[optB88-vdW//r2SCAN+rVV10] bare W(110), reaction nPrCOOH → C4H7O* + O* + H* (in which further bonds part too; nPrCOOH = butanoic acid), 1.13 nm² cell (remark: not checked against measurements; other bonds change too): ΔE_rxn (separated reactants → adsorbed products, surface annealed) = -4.55 eV
[rev-vdW-DF2] SiBr₂CH₃(ads) → CH₃(ads) + SiBr₂(ads) on NbSi₂(10-12) with Si termination (remark: not checked against measurements): reaction energy for separately adsorbed reactants and products = 0.01 eV